First-principles data

rev-vdW-DF2//r2SCAN+rVV10 gives the ligand transfer F* + Hhfac → hfac* + HF, which hands hfac to a top Zn atom (originally bonded to 5 F) on (110) ZnF₂ (surface area of 1.65 nm² per cell) (remark: not checked against measurements) an adsorption energy before reaction (negative if bound) of -1.00 eV and a reaction energy (from the separated reactants to the separated products, in the surface's lowest form found) of -0.26 eV.
ωB97M-V//r2SCAN+rVV10 gives the etch step (*O)2SiF(OH) + HF(g) → (*O)2SiF2 + H2O(g) (HF replacing OH) on a-SiO₂ surface, OH coverage 4.1 nm⁻² (initial bond lengths at one Si site: Si–F 1.59 Å, Si–O 1.59, 1.61, 1.63 Å, cell area 1.45 nm²) (remark: not checked against measurements; one patch of a glass that a learned potential made; one site of one small amorphous model; the reference surface relaxed to a lower form; the surface is metastable, as it has a lower form) an adsorption energy before reaction (negative if bound) of -0.47 eV, a reaction energy (from the separated reactants to the separated products) of -0.26 eV, a reaction energy (from the separated reactants to the adsorbed products, before desorption) of -0.58 eV and a desorption energy of the gaseous product of 0.32 eV.
r2SCAN+rVV10 gives the reaction NH3(g) + CH3* → NH2* + CH4(g) (exchange with a surface group; the molecule's H atom bonds to the surface group's C atom, and the rest of the molecule stays on the surface) at a surface Ga atom on otherwise H-covered GaN(0001), strained by +1.5% in its plane (H on three top atoms in four, a neighbouring Ga bears H, 1.08 nm² cell) (remark: not checked against measurements) an adsorption energy before reaction (negative if bound) of -1.95 eV, a reaction energy (from the separated reactants to the separated products) of -0.68 eV, a reaction energy (from the separated reactants to the adsorbed products, before desorption) of -0.69 eV and a desorption energy of the gaseous product of 0.02 eV.
RPBE//r2SCAN+rVV10 gives the etch step CF4(g) → CF3 (on 1 O) + F (on 1 Hf) (CF4 breaking its C-F bond) on unmodified (1̄11) face of monoclinic-phase HfO₂ (surface area of 1.31 nm² per cell) (remark: not checked against measurements) an adsorption energy before reaction (negative if bound) of 0.28 eV and a reaction energy (from the separated reactants to the product) of -1.07 eV.
RPBE//r2SCAN+rVV10 predicts that the etch step HF(g) → F (on 1 Al) + H (on 1 Al and 2 Ni) (HF breaking its H-F bond) on unpassivated NiAl(110) surface (surface area of 0.92 nm² per cell) (remark: not checked against measurements) has an adsorption energy before reaction (negative if bound) of 0.04 eV and a reaction energy (from the separated reactants to the product) of -0.97 eV.
rev-vdW-DF2//r2SCAN+rVV10 gives the reaction Hf(NEtMe)4 → Hf(NEtMe)3* + NEtMe* (dissociative adsorption) on unpassivated Si(100) p(2×2) surface with buckled dimers (A = 1.18 nm² per surface cell) (remark: not checked against measurements) an adsorption energy before reaction (negative if bound) of -3.75 eV and a reaction energy (from the separated reactants to the product, at the best site found) of -3.73 eV.
r2SCAN+rVV10 predicts that the reaction TiCl4 → TiCl3* + Cl* (dissociative adsorption) on Ru(0001) with an ordered (2×2) adlayer of hcp-site O at θ = 1/4 (A = 1.01 nm² per surface cell) (remark: not checked against measurements) has an adsorption energy before reaction (negative if bound) of -2.84 eV, a reaction energy (from the separated reactants to the product) of -2.67 eV and a reaction energy (from the separated reactants to the product, at the best site found) of -2.95 eV.
RPBE//r2SCAN+rVV10 gives the etch step (*C)3SiF + H(g) → (*C)2SiHF + *C• (H• breaking the Si-C back bond, from the Si side) on 4H-SiC(0001) with a monolayer of F (one on each outermost Si atom) (simulation cell of 0.98 nm²) (remark: not checked against measurements; on the hexagonally stacked one of this polytype's two terraces) an adsorption energy before reaction (negative if bound) of 0.03 eV and a reaction energy (from the separated reactants to the product) of 1.16 eV.
RPBE//r2SCAN+rVV10 gives the reaction GeH4(g) → GeH3* + H* (dissociative adsorption) at the two atoms of one dimer (bare Ge and bare Ge) on clean Si₀.₅Ge₀.₅(001)-(2×1) with a_in-plane = a_Si (ε = −2.0%) (A = 2.36 nm² per surface cell) (remark: not checked against measurements; one random arrangement of the alloy) an adsorption energy before reaction (negative if bound) of 0.06 eV and a reaction energy (from the separated reactants to the product) of -0.92 eV.
RPBE//r2SCAN+rVV10 predicts that the reaction SiH4(g) → SiH3* + H* (dissociative adsorption; SiH3 goes to the N atom and H to the Al atom) at two bonded surface atoms (bare Al and bare N) on clean (101̄0) surface of AlN (A = 1.23 nm² per surface cell) (remark: not checked against measurements) has an adsorption energy before reaction (negative if bound) of -0.07 eV and a reaction energy (from the separated reactants to the product) of -1.75 eV.
r2SCAN+rVV10 gives the etch step SF6(g) → 2 F (each on 2 Cu) + SF4 (on 1 Cu), where the SF4 is held only through its F, with no bond from its S to the surface (SF6 breaking its S-F bond) on bare Cu(100) (1.01 nm² cell) (remark: not checked against measurements) an adsorption energy before reaction (negative if bound) of -0.27 eV and a reaction energy (from the separated reactants to the product) of -2.65 eV.
RPBE//r2SCAN+rVV10 predicts that the reaction O-Sn(OMe)3* + H2O → O-Sn(OH)(OMe)2* + MeOH (co-reactant's ligand exchange; following O-H* + Sn(OMe)4 → O-Sn(OMe)3* + MeOH; the grafted Sn is bonded to one O and one OH of the surface) on amorphous InGaZnO4 with 6.9 OH per nm² (1.16 nm² cell) (remark: not checked against measurements; one patch of a glass that a learned potential made) has an adsorption energy before reaction (negative if bound) of -0.27 eV, a reaction energy (from the separated reactants to the separated products) of -0.16 eV, a reaction energy (from the separated reactants to the separated products, at the best site found) of -0.08 eV, a reaction energy (from the separated reactants to the adsorbed products, before desorption) of -0.28 eV and a desorption energy of the gaseous product of 0.12 eV.
HSE06-D3(BJ)//r2SCAN+rVV10 gives the reaction N-H* + AlEt3 → N-AlEt2* + C2H6 (first ligand exchange) on β-phase Si₃N₄(0001) with surface group densities of 6.0 nm⁻² (NH₂) and 6.0 nm⁻² (NH) (A = 1.50 nm² per surface cell) (remark: not checked against measurements) an adsorption energy before reaction (negative if bound) of -1.72 eV, a reaction energy (from the separated reactants to the separated products) of -1.47 eV, a reaction energy (from the separated reactants to the separated products, at the best site found) of -2.13 eV, a reaction energy (from the separated reactants to the adsorbed products, before desorption) of -1.78 eV and a desorption energy of the gaseous product of 0.32 eV.
ωB97M-V//r2SCAN+rVV10 predicts that the reaction HfCl4 → HfCl3* + Cl* (dissociative adsorption) on clean anatase TiO₂(101) surface (A = 1.16 nm² per surface cell) (remark: not checked against measurements) has an adsorption energy before reaction (negative if bound) of -2.72 eV, a reaction energy (from the separated reactants to the product) of -1.93 eV and a reaction energy (from the separated reactants to the product, at the best site found) of -2.22 eV.
RPBE//r2SCAN+rVV10 gives the reaction N-TiCl3* + NH3 → N-TiCl2(NH2)* + HCl (co-reactant's ligand exchange; following N-H* + TiCl4 → N-TiCl3* + HCl; the grafted Ti is bonded to one N and two NH of the surface) on TiN(111), with a full layer of NH in the places of the next N (A = 0.93 nm² per surface cell) (remark: not checked against measurements) an adsorption energy before reaction (negative if bound) of -0.27 eV, a reaction energy (from the separated reactants to the separated products) of 0.81 eV, a reaction energy (from the separated reactants to the separated products, at the best site found) of 0.91 eV, a reaction energy (from the separated reactants to the adsorbed products, before desorption) of 1.00 eV and a desorption energy of the gaseous product of -0.20 eV.
rev-vdW-DF2//r2SCAN+rVV10 predicts that the ligand transfer O* + SiF4 → O-SiF3* + F*, which hands F to a top Mo atom (originally bonded to 6 O) on bare alpha-MoO₃(010) (surface area of 1.29 nm² per cell) (remark: not checked against measurements; the slab may be too thin) has an adsorption energy before reaction (negative if bound) of -0.18 eV and a reaction energy (from the separated reactants to the product) of 0.68 eV.